BiGa7Si8O28 [P1] | DFT-r2SCAN | shear elastic modulus 62 GPa | E 158 GPa
ZrVTc2 [Fm-3m] | DFT-r2SCAN | shear elastic modulus 86 GPa | E 227 GPa
In1 O2 Rb1 (10-14) [R-3m, no. 166] | r2SCAN+rVV10 | surface energy per unit area 0.64 J m-2
C5 Ta2 Ti4 [C2/m, no. 12] | DFT-r2SCAN | elongation ratio of the Wulff shape 1.01 | ECS flatness 1.003 | fraction of the Wulff shape covered by the predominant {hkl} family 65 % | mean surface energy of the equilibrium morphology 2.15 J m-2 | energy of formation of a 5 nm nanocrystal -0.735 eV/atom | sphericity of the Wulff shape 0.82